Simulation summary

According to r2SCAN on HSE06 geometries, Mg on Si's site next to interstitial O in beta-Si3N4 in P63/m (charge -1, spin 1/2, about Cs symmetry, nucleus: Si with 4 N at 1.71 to 1.79 Å, 2.5 Å from the atom with the most spin, mean of 2 alike) (remark: the isotropic part lacks core polarization) has an A_iso(²⁹Si) of -1.79 MHz and a ²⁹Si anisotropic hyperfine parameter b (with A∥ = a + 2b) of -2.27 MHz.

According to HSEsol, Nb on Hf's site next to Y on Hf's site in monoclinic HfO2 in P21/c (in its lowest form at each charge) (remark: its two charges lie on unlike sites or axes; not checked against measurements) has an acceptor ionization energy (0/-) of 4.10 eV, a pressure derivative of the (0/-1) level position above the valence-band maximum of 23 meV/GPa and a pressure coefficient of the energy separation from the (0/-1) level up to the CBM of -12 meV/GPa.

According to r2SCAN, Ni migration by the interstitial mechanism in anatase TiO2 in I41/amd (path: the lowest for long-range travel, charge +2) (remark: a rival form or path lies close; the supercell may bias an open shell's anisotropy; not checked against measurements) has a slope of migration energy vs. tensile biaxial strain in the (001) plane of 63 meV/%, a minimum strain derivative of the migration barrier over orientations, uniaxial stress along [100] (tensile strain positive) of -38 meV/% and a largest (most positive) strain coefficient of the migration energy among orientations, under uniaxial tension along [100] of 89 meV/%.

According to harmonic transition-state theory on RPBE//rev-vdW-DF2, CH3CH(CH3)OH(ads) → CH3C(CH3)OH(ads) + H(ads) on Mo(110) at a (CH3)3CN precoverage of 2.9 nm⁻² (1.75 nm² cell) (remark: may be too fast, as any rise to the separated fragments isn't counted; the reactant is unbound in this method, so this means little) has a log10(kf/s⁻¹) at 200 °C of -5.6, a log10(kf/s⁻¹) at 300 °C of -2.5 and a log10(kf/s⁻¹) at 400 °C of -0.4.

At the rev-vdW-DF2 level, the band of the symmetric Mo-F stretch of F bonded to Mo (mixed with the Al-O stretch of O bonded to three Al and Mo; one mode per cell) at the reacting site after the step MoF6 → MoF5* + F* on clean α-Al2O3(0001) surface (1.4 nm² cell) (remark: not checked against measurements; the product may have lower forms; less sure, as it couples to atoms that were held) shows an infrared intensity I⊥ (per cell, field perpendicular to the surface plane) of 0.1 km/mol.

According to HSE06 ΔSCF on r2SCAN+rVV10 geometries, a Br atom (bonded to Ta; Br-Ta 2.40 Å) of intact adsorbed TaBr5 on α-cristobalite SiO2(101) with 4.9 single silanols per nm² (coverage 0.61 per nm²) (remark: its lab check passed, but had no case like this) has a Br 3d5/2 core ionization energy (relative to the vacuum level of the surface with no adsorbate, calibrated using one experimental peak) of 75.28 eV.

According to harmonic transition-state theory on optB88-vdW//rev-vdW-DF2, the AlH(CH3)2Cl* fragmentation step giving AlH(CH3)Cl* + CH3* on a RuAl(110) slab with an Al/Ru mixed termination (remark: the same calculation in rev-vdW-DF2 missed its lab check on barriers; only an estimate, as no saddle converged; further bonds break past the saddle) has a log10(kf/s⁻¹) at 200 °C of 12.0, a log10(kf/s⁻¹) at 300 °C of 12.1, a log10(kf/s⁻¹) at 400 °C of 12.2 and a lg(k_rev/s⁻¹) at 300 °C, site-normalised, unit coverages of 5.5.

At the r2SCAN + T-matrix and Boltzmann transport level, V on Mg's site in MgO in Fm-3m (charge +1, 2 unpaired electrons, no free-carrier scattering, 1e20 defects/cm³) (remark: this method missed its lab check on dopants that give free carriers; the defect's scattering is probably a little low; leaves out scattering by the defect's spin or reorientation) shows an avg. phonon-defect relaxation rate 1/τ_def (f = 2 THz) of 0.12 ns⁻¹, an avg. phonon-defect relaxation rate 1/τ_def (f = 3 THz) of 0.52 ns⁻¹, an avg. phonon-defect relaxation rate 1/τ_def (f = 4 THz) of 1.8 ns⁻¹, an avg. phonon-defect relaxation rate 1/τ_def (f = 6 THz) of 25 ns⁻¹, an avg. phonon-defect relaxation rate 1/τ_def (f = 8 THz) of 55 ns⁻¹ and an avg. phonon-defect relaxation rate 1/τ_def (f = 12 THz) of 86 ns⁻¹.

According to HSE06, Nb(Mo)-O(S) in 2H-moly disulfide (2H polytype, at the measured lattice, charge -1, Cs symmetry, local vibrational mode: the highest of 4) has a harmonic frequency of 560 1/cm.

At the r2SCAN on r2SCAN+rVV10 geometries level, a surface W atom (bonded to 10 W, and to B of the adsorbate; level with the adsorbate-free surface's top heavy atom) beside the adsorbed product of the step BCl3 → BCl2* + Cl* on clean W(110) surface (coverage 0.88 per nm²) (remark: the product may have lower forms) shows a ground-state q_Bader(W) of 0.15 e and a Bader charge of W with the core hole (hole charge included) of -0.48 e.

At the r2SCAN+rVV10 level, diamond(100)-(2×1), with one H on each dimer atom, after replacing 11.9 H per nm² by F (1.01 nm² cell) shows a mean atoms-in-molecules (AIM) charge by Bader partitioning for added F with C coordination number 1 of -0.66 e and an average F-C distance for added F with 1 bonded C neighbors of 1.362 Å.

At the r2SCAN level, Fe(Ga)-V(Ga) in hexagonal gallium mononitride (net spin 2 μB at charge 0 and 3 μB at charge -1) (remark: the spin is unsure; may be a broken-symmetry spin state) shows an offset ΔQ of the potential energy curve minima for charge states 0 and -1 of 1.34 amu^½ Å and a largest single-atom relaxation between charge states 0 and -1 of 0.07 Å.

At the LAK with a full core hole on r2SCAN geometries level, an O atom (neighbours In at 2.09 Å (which has 4 O), In at 2.13 Å (4 O), In at 2.26 Å (6 O), In at 2.34 Å (6 O); 2.61 Å from the defect) at an O vacancy (charge +2; the missing O was bonded to 3 In and 1 Zn; nearest metals Zn at 2.5 Å, In at 2.6 Å, In at 2.7 Å, In at 2.7 Å and In at 3.0 Å) in amorphous In-Zn-O with In:Zn = 5:1 (1 eV broadening, energy scale calibrated to ZnO's measured peak) (remark: such values missed their lab check; a learned potential made the glass) shows an O K-edge XANES onset energy at σ = 0.25 Mb of 531.18 eV, an O K-edge XAS centroid (528–548 eV) of 538.10 eV, an energy position of peak 1 of 2 in the O K-edge X-ray absorption near-edge structure of 532.9 eV and an energy position of oxygen K-edge XANES peak 2 of 2 of 538.9 eV.

At the HSE06 level, Mg(Ga)-V(As) in ZB gallium monoarsenide (in its lowest form at each charge) shows a trace of the relaxation volume tensor for q = -1, EF at the VBM of -16.8 Å^3, a defect relaxation volume in charge state -1 at EF = E_CBM of -35.5 Å^3, a biaxial strain coefficient of the defect formation energy ((001) plane, tensile positive), lowest value over all orientations, charge state -1, Fermi energy at the valence-band edge of 55 meV/%, a (dE_f/dε_∥)_max over orientations, (001) biaxial strain, tension positive, q = -1, EF = E_VBM of 151 meV/%, a minimum ∂E_form/∂ε over orientations, uniaxial tension along [110] with lateral relaxation, charge state -1, Fermi level at Ev of 0 meV/% and an upper limit over orientations of the formation energy vs. tensile strain slope, uniaxial stress along [110], charge -1, Fermi energy at the valence band edge of 92 meV/%.

According to rev-vdW-DF2//r2SCAN+rVV10, the etch step *PH2 + *PH → *P + PH3(g) (PH3 forming from PH2 and a neighbouring PH; once the site has reacted with 3 HBr) on adsorbate-free GaP(110) (1.25 nm² cell) (remark: not checked against measurements; the initial surface may have a lower form; the product's form varies between like surfaces) has a net energy change of the reaction ending in isolated products of 1.90 eV and a reaction energy to the adsorbed products, before desorption of 1.06 eV.

According to r2SCAN+rVV10, (Y, P) co-doped monoclinic HfO2 (P21/c) with 6.25% Y and 6.25% P on the cation sites (stress-free, one quasi-random Hf28Y2P2O64 cell) has an effective coordination number of yttrium of 6.0, a mean bond length around Y of 2.232 Å, an effective coordination number of hafnium of 6.5, a mean bond length around Hf of 2.117 Å, an effective coordination number of phosphorus of 4.0 and a mean bond length around P of 1.555 Å.

According to ωB97M-V/SMD//B3LYP-D4, the third transition state in the aqueous cleavage of the Si-Si bond of SiF-Si at a corner of a ten-atom cage cut from silicon and capped with H, as on a (111) face (a cluster model of silicon) by NH2O⁻ (3 further explicit waters, etchant at 1 mol/L, associative path; at this point: H transfer) has a partial charge on the central Si from IAO population analysis of 1.13 e and a leaving Si atom charge (IAO) of -0.14 e.

At the harmonic transition-state theory on RPBE//rev-vdW-DF2 level, the step CH3NH2* → CH3* + NH2* on the θ phase of CuAl2, (101) facet, Al/Cu-terminated shows a log10(kf/s⁻¹) at 200 °C of -5.7, a log10(kf/s⁻¹) at 300 °C of -2.5, a log10(kf/s⁻¹) at 400 °C of -0.2, a lg(k_rev/s⁻¹) at 300 °C, site-normalised, unit coverages of -9.0 and a common logarithm of the reaction probability per molecule striking the surface from the gas at 300 °C of -14.6.

According to r2SCAN with semicore states, an In atom (bonded to 6 O at 2.07 to 2.46 Å) in amorphous In-Zn-O with In:Zn = 2:1 (defect-free, quenched sample 7) (remark: such values missed their lab check, which had only other elements; a learned potential made the glass; the sign means little, as η is near 1) has a ¹¹⁵In NMR quadrupolar coupling parameter C_Q of 325 MHz.

According to PBEsol, (Sr, Si) co-doped layered hexagonal AlN with 12.5% Sr and 12.5% Si on the cation sites, layers held flat (stress-free, one quasi-random Al36Sr6Si6N48 cell) (remark: the same calculation in HSE06 missed its lab check) has a calculated energy band gap (counting any defect levels) of 1.84 eV.

At the r2SCAN level, an O atom (bonded to 1 In and 3 Zn; 2.87 Å from the defect) at an O vacancy with one H 3.4 Å away (charge -1; as H on metal; the missing O was bonded to 3 In and 1 Zn; the metals nearest to the vacant site are In at 1.7 Å, Zn at 2.0 Å, Zn at 2.2 Å, Zn at 2.7 Å and Zn at 3.0 Å) in amorphous In-Zn-O with In:Zn = 1:3 (remark: not checked against measurements; a learned potential made the glass; it may ionize in a larger cell; metals trap two of the electrons, and in HSE06 such forms are almost never as stable as charge +1; without the cell's charged background, about 0.2 eV higher per unit of positive charge; with the core hole its sign may differ) shows an initial-state O 1s core-level shift (CLS) from the mean O binding energy in the defect-free film of 0.10 eV and an initial-state O 1s core-level binding energy shift relative to the same atom in the defect-free structure of -0.05 eV.

According to binary-encounter-Bethe (BEB) theory on G0W0 levels//ωB97X-D3(BJ), gaseous PH2(NHtBu) (name: (tert-butylamino)phosphine) (remark: not checked against measurements) has a ⟨σ_ion v⟩ for Maxwellian electrons at kT_e = 2 eV of 5e-16 m³/s, a ⟨σ_ion v⟩ for Maxwellian electrons at kT_e = 3 eV of 3.9e-15 m³/s, a ⟨σ_ion v⟩ for Maxwellian electrons at kT_e = 5 eV of 2.5e-14 m³/s and a ⟨σ_ion v⟩ for Maxwellian electrons at kT_e = 10 eV of 1.3e-13 m³/s.

According to r2SCAN with HSE06 band edges, the point defect Si(Zr) in t-zirconium(IV) oxide (remark: a charge may not be stable; the carriers may be the host's own; the host's gap may be too narrow; the carriers probably lie mostly on the host's atoms) has an ε(0/2-) − Ev of 5.54 eV and an Ec − ε(0/2-) of 0.17 eV.

At the PBEsol on r2SCAN geometries level, the point defect Nb(Ti) in titanium diboride in P6/mmm, No. 191 (remark: not checked against measurements; may not be converged with the cell's size) shows a defect formation energy of dissolved Nb, chemical potentials fixed by bulk Nb and bulk Ti of 0.76 eV.